Calculated properties

S diffusion along the Σ7 (321)[-111] symmetric tilt grain boundary in fcc Ir
functional: r2SCAN
remark: this method missed its lab check
energy difference between substitutional S and the most stable state of S there: 0.00 eV
E(S_Ir + V_Ir pair) − E(most stable S state there): 0.68 eV
ΔE of the S interstitial or interstitialcy vs. the most stable S configuration there: 1.12 eV

diffusion of S along the fcc Rh Σ5 (210)[001] symmetric tilt GB
functional: RPBE
remark: the same calculation in r2SCAN missed its lab check
energy difference between substitutional S and the most stable state of S there: 0.11 eV
E(S_Rh + V_Rh pair) − E(most stable S state there): 0.80 eV
ΔE of the S interstitial or interstitialcy vs. the most stable S configuration there: 0.00 eV